DFT results

Within r2SCAN, monoclinic AgF6K2Rb (P21/c) is found to have a zz component of the Rb electric-field-gradient tensor in its principal axis system of -4.29 ×10²¹ V/m², a Rb quadrupolar asymmetry parameter ηQ of 0.36, an unsigned quadrupole coupling constant (QCC) of Rb of 13.9 MHz, a highest Rb NQR frequency of 7.07 MHz, a zz component of the K electric-field-gradient tensor in its principal axis system of 1.66 ×10²¹ V/m² and a K quadrupolar asymmetry parameter ηQ of 0.88.
Within r2SCAN, tetragonal CaLaMgZn (P4mm) is found to have a zz component of the Ca electric-field-gradient tensor in its principal axis system of 0.11 ×10²¹ V/m², a Ca quadrupolar asymmetry parameter ηQ of 0.00, an unsigned quadrupole coupling constant (QCC) of Ca of 0.105 MHz, a highest Ca NQR frequency of 0.023 MHz, a zz component of the La electric-field-gradient tensor in its principal axis system of -4.68 ×10²¹ V/m² and a La quadrupolar asymmetry parameter ηQ of 0.00.
BaCa(SO4)2 (P-3m1) was studied in r2SCAN, where its zz component of the Ba electric-field-gradient tensor in its principal axis system equals -8.80 ×10²¹ V/m², its Ba quadrupolar asymmetry parameter ηQ equals 0.00, its unsigned quadrupole coupling constant (QCC) of Ba equals 50.2 MHz, its highest Ba NQR frequency equals 25.1 MHz, its zz component of the Ca electric-field-gradient tensor in its principal axis system equals -2.27 ×10²¹ V/m² and its Ca quadrupolar asymmetry parameter ηQ equals 0.00.
Within r2SCAN, hexagonal C2PbSSc4 (P-6m2) is found to have a zz component of the Pb electric-field-gradient tensor in its principal axis system of -84.4 ×10²¹ V/m², a Pb quadrupolar asymmetry parameter ηQ of 0.00, a zz component of the C electric-field-gradient tensor in its principal axis system of 0.41 ×10²¹ V/m², a C quadrupolar asymmetry parameter ηQ of 0.00, a zz component of the S electric-field-gradient tensor in its principal axis system of 2.19 ×10²¹ V/m² and a S quadrupolar asymmetry parameter ηQ of 0.00.
Within r2SCAN, tetragonal Mo4Na5O16Y (I41/a) is found to have a zz component of the Y electric-field-gradient tensor in its principal axis system of -2.01 ×10²¹ V/m², an Y quadrupolar asymmetry parameter ηQ of 0.00, a zz component of the Mo electric-field-gradient tensor in its principal axis system of -6.98 ×10²¹ V/m², a Mo quadrupolar asymmetry parameter ηQ of 0.16, an unsigned quadrupole coupling constant (QCC) of Mo of 3.72 MHz and a highest Mo NQR frequency of 1.11 MHz.
Ti2GeC (R-3m) was studied in r2SCAN, where its zz component of the Ti electric-field-gradient tensor in its principal axis system equals 0.83 ×10²¹ V/m², its Ti quadrupolar asymmetry parameter ηQ equals 0.00, its unsigned quadrupole coupling constant (QCC) of Ti equals 4.94 MHz, its highest Ti NQR frequency equals 1.06 MHz, its zz component of the Ge electric-field-gradient tensor in its principal axis system equals -22.6 ×10²¹ V/m² and its Ge quadrupolar asymmetry parameter ηQ equals 0.00.
monoclinic Co2Ge4InY4 (C2/m) was studied in r2SCAN, where its zz component of the Co electric-field-gradient tensor in its principal axis system equals -5.29 ×10²¹ V/m², its Co quadrupolar asymmetry parameter ηQ equals 0.95, its unsigned quadrupole coupling constant (QCC) of Co equals 53.7 MHz, its highest Co NQR frequency equals 10.4 MHz, its zz component of the In electric-field-gradient tensor in its principal axis system equals -9.69 ×10²¹ V/m² and its In quadrupolar asymmetry parameter ηQ equals 0.47.
rhombohedral O4Pa2Se (R-3m) was studied in r2SCAN, where its zz component of the Pa electric-field-gradient tensor in its principal axis system equals 44.7 ×10²¹ V/m², its Pa quadrupolar asymmetry parameter ηQ equals 0.00, its zz component of the Se electric-field-gradient tensor in its principal axis system equals 5.49 ×10²¹ V/m² and its Se quadrupolar asymmetry parameter ηQ equals 0.00.
Within r2SCAN, tetragonal AgIn8La2 (P4/mmm) is found to have a zz component of the La electric-field-gradient tensor in its principal axis system of 0.00 ×10²¹ V/m², a zz component of the Ag electric-field-gradient tensor in its principal axis system of -0.55 ×10²¹ V/m² and an Ag quadrupolar asymmetry parameter ηQ of 0.00.
Ca3ScIn12 (P4/mmm) was studied in r2SCAN, where its zz component of the Sc electric-field-gradient tensor in its principal axis system equals -1.29 ×10²¹ V/m², its Sc quadrupolar asymmetry parameter ηQ equals 0.00, its unsigned quadrupole coupling constant (QCC) of Sc equals 6.84 MHz and its highest Sc NQR frequency equals 1.47 MHz.
cubic As3Ba3Sr (P213) was studied in r2SCAN+rVV10, where its zz component of the Sr electric-field-gradient tensor in its principal axis system equals -2.19 ×10²¹ V/m², its Sr quadrupolar asymmetry parameter ηQ equals 0.00, its unsigned quadrupole coupling constant (QCC) of Sr equals 16.1 MHz, its highest Sr NQR frequency equals 2.69 MHz, its zz component of the As electric-field-gradient tensor in its principal axis system equals 2.95 ×10²¹ V/m² and its As quadrupolar asymmetry parameter ηQ equals 0.82.
orthorhombic MgMnO3 (Pnma) was studied in r2SCAN+U, where its zz component of the Mg electric-field-gradient tensor in its principal axis system equals -1.48 ×10²¹ V/m², its Mg quadrupolar asymmetry parameter ηQ equals 0.71, its unsigned quadrupole coupling constant (QCC) of Mg equals 7.12 MHz, its highest Mg NQR frequency equals 1.98 MHz, its zz component of the Mn electric-field-gradient tensor in its principal axis system equals 1.56 ×10²¹ V/m² and its Mn quadrupolar asymmetry parameter ηQ equals 0.37.
Within r2SCAN, Y10RuIn3 (P63/mmc) is found to have a zz component of the Ru electric-field-gradient tensor in its principal axis system of 12.6 ×10²¹ V/m², a Ru quadrupolar asymmetry parameter ηQ of 0.00, an unsigned quadrupole coupling constant (QCC) of Ru of 140 MHz, a highest Ru NQR frequency of 42.1 MHz, a zz component of the In electric-field-gradient tensor in its principal axis system of -7.47 ×10²¹ V/m² and an In quadrupolar asymmetry parameter ηQ of 0.95.
tetragonal GaMnMo2N (P4/mmm) was studied in r2SCAN, where its zz component of the Mo electric-field-gradient tensor in its principal axis system equals -13.6 ×10²¹ V/m², its Mo quadrupolar asymmetry parameter ηQ equals 0.95, its unsigned quadrupole coupling constant (QCC) of Mo equals 7.23 MHz, its highest Mo NQR frequency equals 1.93 MHz, its zz component of the Mn electric-field-gradient tensor in its principal axis system equals -6.82 ×10²¹ V/m² and its Mn quadrupolar asymmetry parameter ηQ equals 0.00.
RbP15 (P-1) was studied in r2SCAN+rVV10, where its zz component of the Rb electric-field-gradient tensor in its principal axis system equals -3.75 ×10²¹ V/m², its Rb quadrupolar asymmetry parameter ηQ equals 0.38, its unsigned quadrupole coupling constant (QCC) of Rb equals 12.1 MHz and its highest Rb NQR frequency equals 6.20 MHz.
Within r2SCAN+U+rVV10, monoclinic Cl6Na2W (P21/c) is found to have a zz component of the Na electric-field-gradient tensor in its principal axis system of 0.39 ×10²¹ V/m², a Na quadrupolar asymmetry parameter ηQ of 0.50, an unsigned quadrupole coupling constant (QCC) of Na of 0.970 MHz, a highest Na NQR frequency of 0.505 MHz, a zz component of the W electric-field-gradient tensor in its principal axis system of -24.1 ×10²¹ V/m² and a W quadrupolar asymmetry parameter ηQ of 0.06.
Within r2SCAN+rVV10, triclinic C16H8Cl2N2O2S2 (P-1) is found to have a zz component of the O electric-field-gradient tensor in its principal axis system of -12.6 ×10²¹ V/m², an O quadrupolar asymmetry parameter ηQ of 0.60, an unsigned quadrupole coupling constant (QCC) of O of 7.77 MHz, a highest O NQR frequency of 2.20 MHz, a zz component of the N electric-field-gradient tensor in its principal axis system of -6.03 ×10²¹ V/m² and a N quadrupolar asymmetry parameter ηQ of 0.51.
hexagonal FeHf9Re4 (P63/mmc) was studied in r2SCAN, where its zz component of the Fe electric-field-gradient tensor in its principal axis system equals 9.81 ×10²¹ V/m² and its Fe quadrupolar asymmetry parameter ηQ equals 0.00.
trigonal Cl6RbTlU (P-31c) was studied in r2SCAN+U, where its zz component of the Rb electric-field-gradient tensor in its principal axis system equals 1.63 ×10²¹ V/m², its Rb quadrupolar asymmetry parameter ηQ equals 0.00, its unsigned quadrupole coupling constant (QCC) of Rb equals 5.27 MHz, its highest Rb NQR frequency equals 2.63 MHz, its zz component of the Tl electric-field-gradient tensor in its principal axis system equals 5.07 ×10²¹ V/m² and its Tl quadrupolar asymmetry parameter ηQ equals 0.00.
Within r2SCAN, orthorhombic BiLa3O7 (Cmcm) is found to have a zz component of the Bi electric-field-gradient tensor in its principal axis system of 19.0 ×10²¹ V/m², a Bi quadrupolar asymmetry parameter ηQ of 0.36, an unsigned quadrupole coupling constant (QCC) of Bi of 194 MHz and a highest Bi NQR frequency of 32.0 MHz.
SrPbU2O8 (R-3m) was studied in r2SCAN, where its zz component of the U electric-field-gradient tensor in its principal axis system equals 16.7 ×10²¹ V/m² and its U quadrupolar asymmetry parameter ηQ equals 0.00.
Within r2SCAN, orthorhombic Ga9Rh3Y2 (Cmcm) is found to have a zz component of the Y electric-field-gradient tensor in its principal axis system of 0.70 ×10²¹ V/m² and an Y quadrupolar asymmetry parameter ηQ of 0.33.
Within r2SCAN, Cu7Zn2Al2 (Imm2) is found to have a zz component of the Al electric-field-gradient tensor in its principal axis system of 1.87 ×10²¹ V/m², an Al quadrupolar asymmetry parameter ηQ of 0.62, an unsigned quadrupole coupling constant (QCC) of Al of 6.63 MHz and a highest Al NQR frequency of 1.87 MHz.
orthorhombic Pd4PtSn (Cmmm) was studied in r2SCAN, where its zz component of the Sn electric-field-gradient tensor in its principal axis system equals -3.65 ×10²¹ V/m² and its Sn quadrupolar asymmetry parameter ηQ equals 0.18.